DFT results

[transition-state theory on rev-vdW-DF2//r²SCAN+rVV10] bare Cu(111), reaction [C5H7O2]* + Ru(PhEt)(Et-chd) → [C5H7O2]Ru(PhEt)* + Et-chd (Ru(PhEt)(Et-chd) = (1-ethyl-1,4-cyclohexadiene)(ethylbenzene)ruthenium) at a full inhibitor layer of acetylacetone (enol) (bound by Hacac → C5H7O2* + ½ H2; 2.7 per nm²), 1.48 nm² cell, gas at 10 Pa (remark: not checked against measurements; from a constrained structure, not a true saddle; the true top may be higher; with estimated vibrations): log10 of the net turnover frequency in s⁻¹ at 150 °C, neglecting competing reactions = -13.9, log10 of the net turnover frequency in s⁻¹ at 250 °C, neglecting competing reactions = -11.1, log10 of the net turnover frequency in s⁻¹ at 350 °C, neglecting competing reactions = -9.2
[transition-state theory on r²SCAN+rVV10] clean TiSi₂(001) with the C54 structure, reaction HfCp(OMe)3 → C8H13HfO3* + H* (by C-H scission; HfCp(OMe)3 = (cyclopentadienyl)trimethoxohafnium), A = 1.57 nm², P = 10 Pa (remark: this method missed its lab check on sticking probabilities; assumes that the H is carried off; other bonds change too; the slab has a lower form): log10 of the net turnover frequency in s⁻¹ at 150 °C, neglecting competing reactions = 3.1, log10 of the net turnover frequency in s⁻¹ at 250 °C, neglecting competing reactions = 4.1, log10 of the net turnover frequency in s⁻¹ at 350 °C, neglecting competing reactions = 4.1, log10 of the net turnover frequency in s⁻¹ at 450 °C, neglecting competing reactions = 4.0
[transition-state theory on optB88-vdW//r²SCAN+rVV10] a-HfO₂ with 6.7 F/nm², reaction Ru(tmm)(CO)3 → Ru(tmm)(CO)2* + CO (Ru(tmm)(CO)3 = tricarbonyl(trimethylenemethane)ruthenium), A = 1.19 nm², P = 10 Pa (remark: r2SCAN+rVV10 missed its lab check on sticking probabilities; one patch of a glass that a learned potential made; the slab has a lower form): log10 of the net turnover frequency in s⁻¹ at 150 °C, neglecting competing reactions = -8.6, log10 of the net turnover frequency in s⁻¹ at 250 °C, neglecting competing reactions = -7.2, log10 of the net turnover frequency in s⁻¹ at 350 °C, neglecting competing reactions = -6.2, log10 of the net turnover frequency in s⁻¹ at 450 °C, neglecting competing reactions = -5.4
[transition-state theory on optB88-vdW//r²SCAN+rVV10] pristine TiN(100), reaction [C6H6N]* + LaCp3 → C5H5* + [C6H6N]La(C5H5)2 (LaCp3 = tris(cyclopentadienyl)lanthanum) at a full inhibitor layer of aniline (bound by aniline → C6H6N* + ½ H2; 4.5 per nm²), A = 1.78 nm², P = 10 Pa (remark: not checked against measurements; an inhibitor lifts off the surface, over an unknown barrier; from a constrained structure, not a true saddle; its electronic state is in doubt; the final products' energy is unknown; with estimated vibrations): log10 of the net turnover frequency in s⁻¹ at 150 °C, neglecting competing reactions = -25.2, log10 of the net turnover frequency in s⁻¹ at 250 °C, neglecting competing reactions = -20.6, log10 of the net turnover frequency in s⁻¹ at 350 °C, neglecting competing reactions = -17.4
[transition-state theory on rev-vdW-DF2//r²SCAN+rVV10] bare W(110), reaction HfCp(OMe)3 → Hf(C5H5)(OMe)2* + OMe* (HfCp(OMe)3 = (cyclopentadienyl)trimethoxohafnium) at a full inhibitor layer of butanethiol (bound by BuSH → C4H9S* + ½ H2; 6.1 per nm²), 1.48 nm² cell, gas at 10 Pa (remark: not checked against measurements; from a constrained structure, not a true saddle; the final products' energy is unknown; the inhibitors move aside, over an unknown barrier; with estimated vibrations): log10 of the net turnover frequency in s⁻¹ at 150 °C, neglecting competing reactions = -98.1, log10 of the net turnover frequency in s⁻¹ at 250 °C, neglecting competing reactions = -80.6, log10 of the net turnover frequency in s⁻¹ at 350 °C, neglecting competing reactions = -68.6
[transition-state theory on r²SCAN+rVV10] amorphous TiO₂ (4.1 OH per nm²) after chemisorption of Mo(PhEt)2 as O-Mo(PhEt)(PhEt·H)* at O-H* sites, with no ligand released, reaction Mo(PhEt)(PhEt·H)* + H2 → Mo(PhEt·H)(H2)* + PhEt (with the co-reactant's H-H bond parted), A = 1.46 nm², P = 10 Pa (remark: not checked against measurements; a higher saddle may lie on the way; a lower path may exist; an unconfirmed saddle; from a constrained structure, not a true saddle; its electronic state is in doubt; one patch of a glass that a learned potential made; the precursor's own reaction is doubtful): log10 of the net turnover frequency in s⁻¹ at 150 °C, neglecting competing reactions = -9.9, log10 of the net turnover frequency in s⁻¹ at 250 °C, neglecting competing reactions = -7.2, log10 of the net turnover frequency in s⁻¹ at 350 °C, neglecting competing reactions = -5.4, log10 of the net turnover frequency in s⁻¹ at 450 °C, neglecting competing reactions = -4.1
[transition-state theory on r²SCAN+rVV10] bare Ru(0001) slab, reaction HfI4 → HfI4* (between the inhibitors) at a full inhibitor layer of 3-hexyne (bound by hexyne → C6H9* + ½ H2; 3.2 per nm²), less one molecule per cell,, A = 1.57 nm², P = 10 Pa (remark: not checked against measurements; from a constrained structure, not a true saddle; the inhibitors move aside, over an unknown barrier; the top may be a constrained point on the way into the layer; with estimated vibrations): log10 of the net turnover frequency in s⁻¹ at 150 °C, neglecting competing reactions = 0.4, log10 of the net turnover frequency in s⁻¹ at 250 °C, neglecting competing reactions = 0.0, log10 of the net turnover frequency in s⁻¹ at 350 °C, neglecting competing reactions = -0.2
[transition-state theory on rev-vdW-DF2//r²SCAN+rVV10] bare cubic TaN(100), distorted, reaction C4H10O3P* + H2O → BuPO3H2 + OH* at a full inhibitor layer of butylphosphonic acid (bound by BuPO3H2 → PC4H10O3* + ½ H2; 5.2 per nm²), 1.54 nm² cell, gas at 10 Pa (remark: r2SCAN+rVV10 missed its lab check on layers' densities and losses; a structure isn't fully relaxed; its electronic state is in doubt; other bonds change too; the ideal slab's distortion is peculiar to this cell; the reference surface relaxed to a lower form): log10 of the net turnover frequency in s⁻¹ at 150 °C, neglecting competing reactions = -19.2, log10 of the net turnover frequency in s⁻¹ at 250 °C, neglecting competing reactions = -13.7, log10 of the net turnover frequency in s⁻¹ at 350 °C, neglecting competing reactions = -9.9, log10 of the net turnover frequency in s⁻¹ at 450 °C, neglecting competing reactions = -7.2
[transition-state theory on rev-vdW-DF2//r²SCAN+rVV10] SiOCH, modeled as methylated amorphous SiO₂ with 2.8 Si-CH₃ and 1.4 OH per nm², reaction O-H* + Si(OH)(OtBu)3 → O-Si(OH)(OtBu)2* + tBuOH (Si(OH)(OtBu)3 = tris(tert-butoxy)(hydroxy)silane) at a full inhibitor layer of (dimethylamino)trimethylsilane (bound by SiMe3(NMe2) + H* → SiC3H9* + C2H7N; 0.7 per nm²), A = 1.45 nm², P = 10 Pa (remark: not checked against measurements; one patch of a glass that a learned potential made; the slab may have a lower form; with estimated vibrations): log10 of the net turnover frequency in s⁻¹ at 150 °C, neglecting competing reactions = -18.5, log10 of the net turnover frequency in s⁻¹ at 250 °C, neglecting competing reactions = -15.8, log10 of the net turnover frequency in s⁻¹ at 350 °C, neglecting competing reactions = -13.9
[transition-state theory on r²SCAN+rVV10] non-crystalline Si₃N₄ with areal densities of 4.3 F and 4.3 NH per square nanometre, reaction N-H* + Hf(NEtMe)4 → N-Hf(NEtMe)3* + HNEtMe (Hf(NEtMe)4 = tetrakis(ethylmethylamido)hafnium), A = 1.16 nm², P = 10 Pa (remark: this method missed its lab check on sticking probabilities; crowded by its periodic images; its edge-sharing tetrahedra may be unusually reactive; one patch of a glass that a learned potential made; the slab has a lower form; with estimated vibrations): log10 of the net turnover frequency in s⁻¹ at 150 °C, neglecting competing reactions = 3.2, log10 of the net turnover frequency in s⁻¹ at 250 °C, neglecting competing reactions = 1.8, log10 of the net turnover frequency in s⁻¹ at 350 °C, neglecting competing reactions = 0.9, log10 of the net turnover frequency in s⁻¹ at 450 °C, neglecting competing reactions = 0.2
[transition-state theory on optB88-vdW//r²SCAN+rVV10] amorphous Al₂O₃ with 7.2 OH per 100 Å² of surface, reaction [C8H11O2Si]* + Mo(CO)6 → [C8H11O2Si]Mo(CO)5* + CO at a full inhibitor layer of trimethoxy(phenyl)silane (bound by SiPh(OMe)3 + H* → SiC8H11O2* + CH4O; 1.8 per nm²), A = 1.11 nm², P = 10 Pa (remark: not checked against measurements; one patch of a glass that a learned potential made; the slab has a lower form; with estimated vibrations): log10 of the net turnover frequency in s⁻¹ at 150 °C, neglecting competing reactions = -6.9, log10 of the net turnover frequency in s⁻¹ at 250 °C, neglecting competing reactions = -5.6, log10 of the net turnover frequency in s⁻¹ at 350 °C, neglecting competing reactions = -4.6
[transition-state theory on optB88-vdW//r²SCAN+rVV10] Mo(110)-(2×1)-O (0.5 ML, threefold hollow sites), reaction Hf(NMe2)4 → HfC6H18N3* + C2H6N* (Hf(NMe2)4 = tetrakis(dimethylamido)hafnium) at a full inhibitor layer of aniline (bound by aniline → C6H6N* + ½ H2; 3.9 per nm²), A = 1.82 nm², P = 10 Pa (remark: not checked against measurements; from a constrained structure, not a true saddle; the final products' energy is unknown; the inhibitors move aside, over an unknown barrier; with estimated vibrations): log10 of the net turnover frequency in s⁻¹ at 150 °C, neglecting competing reactions = -52.7, log10 of the net turnover frequency in s⁻¹ at 250 °C, neglecting competing reactions = -44.1, log10 of the net turnover frequency in s⁻¹ at 350 °C, neglecting competing reactions = -38.2
[transition-state theory on HSE06-D3(BJ)//r²SCAN+rVV10] wurtzite CoO(0001) with 5.7 bridging OH per nm² (a model of cobalt's native oxide), reaction Ru(tmm)(CO)3 → C7H5O3Ru* + H* (by C-H scission, and then H2O leaves to the gas; Ru(tmm)(CO)3 = tricarbonyl(trimethylenemethane)ruthenium) at a full inhibitor layer of aniline (bound by aniline + OH* → C6H6N* + H2O; 3.6 per nm²), less one molecule per cell,, 1.40 nm² cell, gas at 10 Pa (remark: not checked against measurements; an unconfirmed saddle; other bonds change too; with estimated vibrations): log10 of the net turnover frequency in s⁻¹ at 150 °C, neglecting competing reactions = -8.2, log10 of the net turnover frequency in s⁻¹ at 250 °C, neglecting competing reactions = -6.1, log10 of the net turnover frequency in s⁻¹ at 350 °C, neglecting competing reactions = -5.0
[transition-state theory on r²SCAN+rVV10] Si(100)-(2×1), with one H on each dimer atom, carrying the product of Mo(PhEt)2 → Mo(PhEt)* + PhEt (with further changes of bonds), reaction MoH2(PhEt)* + H2 → MoH2(H2)* + PhEt, A = 1.18 nm², P = 10 Pa (remark: not checked against measurements; a lower path may exist; a structure isn't fully relaxed; the adsorbed product is no minimum; the precursor's own reaction is doubtful; the products lie above the transition state): log10 of the net turnover frequency in s⁻¹ at 150 °C, neglecting competing reactions = -24.3, log10 of the net turnover frequency in s⁻¹ at 250 °C, neglecting competing reactions = -17.9, log10 of the net turnover frequency in s⁻¹ at 350 °C, neglecting competing reactions = -13.7, log10 of the net turnover frequency in s⁻¹ at 450 °C, neglecting competing reactions = -10.7